First-principles data

Crystal  Space group  System  Theory  Remark  Result
originally adsorbate-free amorphous HfO2 following an uptake of 7.5 HCl per nm²  -  1.20 nm² slab cell  r2SCAN+rVV10  a rebuilt layer, which a real surface needn't reach; one patch of a glass that a learned potential made  mean net atomic charge (Bader) of added Cl with 1 Hf neighbours -0.65 e; average Cl–Hf distance for added Cl with 1 bonded Hf neighbours 2.401 Å
amorphous oxide of Ga and Zn in the atomic ratio 1:2  -  O atom (bonded to 1 Ga and 2 Zn at 1.81 to 2.10 Å), pristine structure from quench run 4  LAK on r2SCAN geometries  such values missed their lab check; a learned potential made the glass  NQCC C_Q for ¹⁷O -2.57 MHz
theta-aluminum(III) oxide  -  O vacancy, oxygen site having 3 aluminum neighbours, mean distance 1.83 Å, excess of spin-up over spin-down worth 0 μB at charge +2 and 1 μB at charge +1  DD-r2SCAN  one charge is never the lowest (negative U); such values missed their lab check  vertical emission energy for recombination of a conduction band electron with the defect in charge state +2 1.55 eV; vertical optical ionization energy, electron to the conduction band, initial charge state +1 6.47 eV; vertical luminescence energy for valence-band hole capture, initial defect charge +1 2.18 eV; vertical optical transition energy for hole ionization at q = +2 7.10 eV
amorphous In-Ga-Zn oxide (In:Ga:Zn = 2:1:3)  -  Zn atom (bonded to 4 O; 3.14 Å from the defect) at an O vacancy holding one H (charge +1; as H on metal; the missing O was bonded to 1 Ga and 3 Zn; nearest metals Zn at 1.8 Å, Zn at 2.0 Å, Zn at 2.3 Å, Ga at 2.9 Å and Zn at 3.4 Å)  HSE06 on r2SCAN geometries  such values missed their lab check; a learned potential made the glass  nuclear quadrupole coupling constant C_Q of ⁶⁷Zn 16.6 MHz
a-C:H network whose H atomic fraction is 36% (represented by C96H54)  -  reaction C-C + HBr → C-Br + H-C of one molecule with one C-C bond, at a representative 1.57 Å bond whose attacked C binds 1 H and 3 C and whose leaving C binds 4 C at 98°, 104° and 121° to the bond  PBE0-D3(BJ) on r2SCAN+rVV10 geometries  the same calculation in r2SCAN+rVV10 missed its lab check on reaction energies; the glass is a bond-switching model; the product is barely a minimum  product-state energy with the free molecule plus empty glass as the zero of energy (negative = more stable) 4.03 eV
aluminium nitride (AlN)  -  B-on-Al substitution complexed with the N vacancy, μ_tot(q = -2) = 1 μB, μ_tot(q = -3) = 0 μB, q = -2 in a metastable atomic configuration  DD-r2SCAN + one-dimensional multiphonon theory with HSE06 coupling  it has rearranged away from the named sites; one charge is never the lowest (negative U); the same atoms are lower as another defect; such values missed their lab check badly, and real capture can be far faster  electron trapping cross-section at 300 K, direct multiphonon mechanism, trap charge -2 before capture 2.4e-19 cm²
cubic platinum dialuminide (PtAl2)  Fm-3m, #225  Hf-on-Pt substitution  r2SCAN meta-GGA  -  QTAIM atomic charge q(Hf) 0.54 e; Hf magnetic moment 0 μB; relaxation volume ΔV_rel 10.1 Å³; closest Hf-Al contact 2.79 Å; closest Hf-Pt contact 3.43 Å
Ni-site Zr in amorphous Ni60Nb40  -  averaged over the different sites  PBEsol on r2SCAN geometries  not checked against measurements; a learned potential made the glass; only 2 sites gave a value  substitutional formation energy referenced to bulk Zr and bulk Ni 1.05 eV
IrF(ads) → Ir(ads) + F(ads) on N-covered Ir(111) (3.9 N atoms/nm²)  -  slab cell with a surface area of 1.03 nm²  optB88-vdW//rev-vdW-DF2  this method puts whole depositions too far uphill  reaction energy E_rxn, non-interacting separate adsorbates 1.00 eV
gas-phase dissociative ionization e⁻ + Hf(NMe2)3(OSiH3) → Hf(NMe2)2(OSiH3)⁺ + NMe2 + 2 e⁻  -  -  B2GP-PLYP-D3(BJ)//ωB97X-D3(BJ)  not checked against measurements  E_th (thermochemical, 0 K) 9.78 eV
nitrogen dangling bond with three Ga neighbours plus an added H atom, near the interface of Si3N4 grown on the polar faces of GaN  -  N-face GaN(000-1)/Si3N4, interface no. 2, 1.1 Å on the GaN side  HISS  one site in one model; a lower structure may be missing; not checked against measurements  E_b(H) at constant q = 0 (vs. free H atom, E_b > 0 means bound) 4.93 eV; binding energy of H in the p-type limit (E_F at the GaN VBM, free-atom reference, positive if bound) 4.93 eV; energy gain on capture of a neutral H atom from vacuum (Fermi level at the centre of the GaN gap, positive if exothermic) 4.72 eV; H binding energy E_b (free-atom reference, positive if bound, E_F at the GaN CBM) 2.69 eV
Ru(0001) surface with a (2×2) overlayer of O in hcp hollows at 0.25 ML coverage  -  band of the antisymmetric deformation of CH3 bonded to Al (2 modes per cell) at the reacting site after the step AlMe3 → AlMe2* + Me*, 1.0 nm² per periodic cell  DFT (PBEsol)  not checked against measurements; the product may have lower forms  integrated IR absorption intensity per cell, polarised along the surface normal 0.2 km/mol
Sc at the coincidence interface of Mo(110) with Ru(0001)  -  one solute atom per 1.05 nm², matched at 15:16 surface cells, rotated by 24.7°, Ru strained by 3% and 0.9%  r2SCAN meta-GGA  not checked against measurements; an idealized interface, with no sites tried inside the Ru  free-surface segregation energy of a substitutional solute in molybdenum, segregated to the Mo fracture surface (negative if bound) -1.11 eV
hexagonal hafnium metal (Hf)  P6_3/mmc, #194  (0001)[2-1-10] shear loading, all other σ_ij = 0  RPBE  -  true shear stress at a shear strain of 19.2% 5.78 GPa; true shear stress at a shear strain of 21% 5.46 GPa
amorphous phase of In-Ga-Zn-O with 2:3:1 cation stoichiometry  -  mean spectrum of 8 random O atoms, quenched structure 5, no defects, broadening of 1 eV, energy axis shifted so the ZnO peak matches experiment  r2SCAN with a full core hole  not checked against measurements; a learned potential made the glass  O K-edge absorption intensity at the top of peak 1 of 2 (as a cross section) 0.96 Mb; O K-edge XAS peak cross-section (peak 2 of 2) 0.80 Mb
a-InGaZnO4 (6.9 OH/nm²)  -  band of the wag of CH2 bonded to C and N (mixed with the umbrella of CH3 bonded to C; 2 modes per cell) at the reacting site before the step O-SiH2(NEt2)* + H2O → O-SiH2(OH)* + HNEt2 (earlier: SiH2(NEt2)2 binds at O-H and loses NEt2 as HNEt2), 1.2 nm² per periodic cell  DFT (PBEsol)  not checked against measurements; one small patch, and a learned potential made the glass  integrated IR absorption intensity per cell, polarised along the surface normal 9.7 km/mol